DFT results

Within MACE-MPA-0 (machine-learned potential), Ga6Al2SbAs7 in P3m1 is found to have a G_VRH of 30.72 GPa, a modulus of elasticity (Hill average) of 79.80 GPa, a c11 of 108.4 GPa, a c12 of 49.94 GPa, a c13 of 35.59 GPa and a c33 of 136.4 GPa. Within PET-OMat-S (machine-learned potential), In2GaYN4 in Cm is found to have a G_VRH of 49.01 GPa and a modulus of elasticity (Hill average) of 129.3 GPa. Ga5P2As2Sb in R3m was studied in MACE-MPA-0+D3(BJ) (machine-learned potential), where its G_VRH equals 34.70 GPa, its modulus of elasticity (Hill average) equals 89.74 GPa, its c11 equals 120.7 GPa, its c12 equals 46.07 GPa, its c13 equals 44.31 GPa and its c33 equals 140.9 GPa. Co3Ni2Si10 in Immm was studied in MACE-MPA-0 (machine-learned potential), where its G_VRH equals 66.19 GPa, its modulus of elasticity (Hill average) equals 177.7 GPa, its Poisson's ratio from the Hill-averaged bulk and shear moduli equals 0.343, its polycrystalline P-wave velocity equals 7.548 km s⁻¹, its aggregate shear-wave velocity VS equals 3.693 km s⁻¹ and its ΘD (elastic) equals 523.7 K. zirconia (ZrO2) in P4_2/nmc was studied in PBE, where its G_VRH equals 50.73 GPa, its modulus of elasticity (Hill average) equals 138.1 GPa, its c11 equals 337.6 GPa, its c12 equals 210.2 GPa and its c13 equals 52.90 GPa. When ZrO2 (P42/nmc) is measured, the Young's modulus is 200 GPa (tetragonal (Y-TZP), ceramic, yttria-stabilised). When ZrO2 (monoclinic, P21/c) is measured, the shear modulus is 96 GPa (polycrystal, 298 K). Within rigid-ion Morse (force field), Fe3AlO6 in R3 is found to have a G_VRH of 120.1 GPa, a modulus of elasticity (Hill average) of 309.0 GPa, a c11 of 415.6 GPa, a c12 of 169.1 GPa, a c13 of 157.0 GPa and a c33 of 375.2 GPa. HfTiCl8 in P2 was studied in PET-OMat-S+D3(BJ) (machine-learned potential), where its G_VRH equals 6.22 GPa, its modulus of elasticity (Hill average) equals 15.96 GPa and its Poisson's ratio from the Hill-averaged bulk and shear moduli equals 0.283. Within MACE-MPA-0 (machine-learned potential), CdMn2ZnSe4 in Pm (remark: not the ground state) is found to have a G_VRH of 14.96 GPa and a modulus of elasticity (Hill average) of 40.40 GPa. SnGe2SeTe2 in P-3m1 was studied in PET-OMat-S (machine-learned potential), where its G_VRH equals 26.42 GPa, its modulus of elasticity (Hill average) equals 66.46 GPa, its c11 equals 78.01 GPa, its c12 equals 21.88 GPa, its c13 equals 36.12 GPa and its c33 equals 67.17 GPa. Within MACE-MPA-0 (machine-learned potential), In2BSb3 in P-3m1 is found to have a G_VRH of 5.82 GPa, a modulus of elasticity (Hill average) of 16.18 GPa, a c11 of 57.07 GPa, a c12 of 32.12 GPa, a c13 of 18.30 GPa and a c33 of 19.45 GPa. PtRu3SiGe3 in Pm was studied in SevenNet-l3i5 (machine-learned potential), where its G_VRH equals 51.19 GPa and its modulus of elasticity (Hill average) equals 139.9 GPa. Within PET-OMat-S (machine-learned potential), CoNi3Ge2Si2 in Pm is found to have a G_VRH of 64.67 GPa and a modulus of elasticity (Hill average) of 170.6 GPa. Within PET-OMat-S (machine-learned potential), Ru3Cu in Pmm2 is found to have a G_VRH of 112.4 GPa, a modulus of elasticity (Hill average) of 293.8 GPa, a Poisson's ratio from the Hill-averaged bulk and shear moduli of 0.307, a polycrystalline P-wave velocity of 5.965 km s⁻¹, an aggregate shear-wave velocity VS of 3.147 km s⁻¹ and a ΘD (elastic) of 440.8 K. Within PBEsol, PbSrTi2O6 in Fm-3m is found to have a G_VRH of 107.2 GPa, a modulus of elasticity (Hill average) of 270.2 GPa, a c11 of 330.8 GPa, a c12 of 115.9 GPa and a c44 of 107.1 GPa. Within SevenNet-0+D3(BJ) (machine-learned potential), cubic cesium tin iodide is found to have a G_VRH of 7.41 GPa, a modulus of elasticity (Hill average) of 19.22 GPa, a c11 of 36.87 GPa, a c12 of 5.12 GPa, a c44 of 4.21 GPa and a Poisson's ratio from the Hill-averaged bulk and shear moduli of 0.296. Within SevenNet-l3i5 (machine-learned potential), CdPtH6 in R-3 is found to have a G_VRH of 3.55 GPa, a modulus of elasticity (Hill average) of 10.03 GPa, a c11 of 27.07 GPa, a c12 of 12.48 GPa, a c13 of 13.42 GPa and a c33 of 40.44 GPa. Within r²SCAN+rVV10, HfSi2GeO8 in Pm is found to have a G_VRH of 30.56 GPa, a modulus of elasticity (Hill average) of 69.53 GPa, a Poisson's ratio from the Hill-averaged bulk and shear moduli of 0.138, a polycrystalline P-wave velocity of 3.916 km s⁻¹ and an aggregate shear-wave velocity VS of 2.538 km s⁻¹. Within MACE-MPA-0 (machine-learned potential), PdNiGe2 in P4mm is found to have a G_VRH of 25.19 GPa, a modulus of elasticity (Hill average) of 70.05 GPa, a Poisson's ratio from the Hill-averaged bulk and shear moduli of 0.390, a polycrystalline P-wave velocity of 4.007 km s⁻¹, an aggregate shear-wave velocity VS of 1.699 km s⁻¹ and a ΘD (elastic) of 233.1 K. Within PET-OMat-S (machine-learned potential), Mn2AlP in P2_1 is found to have a G_VRH of 91.88 GPa, a modulus of elasticity (Hill average) of 222.4 GPa, a Poisson's ratio from the Hill-averaged bulk and shear moduli of 0.210, a polycrystalline P-wave velocity of 6.611 km s⁻¹, an aggregate shear-wave velocity VS of 4.004 km s⁻¹ and a ΘD (elastic) of 573.0 K. Within PET-OMat-S (machine-learned potential), Hf6TaC4N3 in R3m is found to have a G_VRH of 163.2 GPa, a modulus of elasticity (Hill average) of 402.0 GPa, a c11 of 460.1 GPa, a c12 of 140.9 GPa, a c13 of 150.3 GPa and a c33 of 445.4 GPa. Within SevenNet-l3i5 (machine-learned potential), Pb2SnZrO6 in P4/mmm is found to have a G_VRH of 74.01 GPa, a modulus of elasticity (Hill average) of 190.6 GPa, a c11 of 246.9 GPa, a c12 of 119.3 GPa, a c13 of 86.92 GPa and a c33 of 266.1 GPa. TeSnO4 in Cmmm was studied in SevenNet-l3i5 (machine-learned potential), where its G_VRH equals 59.86 GPa and its modulus of elasticity (Hill average) equals 159.2 GPa. Within MACE-MPA-0 (machine-learned potential), CsCl-type MgPd is found to have a G_VRH of 33.87 GPa, a modulus of elasticity (Hill average) of 90.00 GPa, a c11 of 109.0 GPa, a c12 of 76.72 GPa and a c44 of 55.38 GPa. Within GFN1-xTB (tight binding), SiC in C2/m is found to have a G_VRH of 117.8 GPa, a modulus of elasticity (Hill average) of 294.5 GPa, a Poisson's ratio from the Hill-averaged bulk and shear moduli of 0.250, a polycrystalline P-wave velocity of 11.07 km s⁻¹, an aggregate shear-wave velocity VS of 6.395 km s⁻¹ and a ΘD (elastic) of 934.9 K. In the lab, SiC (3C, F-43m) shows a Debye temperature of 1200 K. In the lab, SiC (phase not stated) shows a shear modulus of 186 GPa, a longitudinal speed of sound of 12021 m/s (ceramic, direct sintered, density 3.147 g/cm3, ultrasonic) and a transverse speed of sound of 7.27 km/s. In the lab, SiC (α (mainly 6H), P63mc) shows a Poisson's ratio of 0.16 (ceramic, hot-pressed, Al-based sintering aid, ultrasonic wave speeds). In the lab, SiC (α, P63mc) shows a Young's modulus of 430 GPa (polycrystal, dynamic resonance).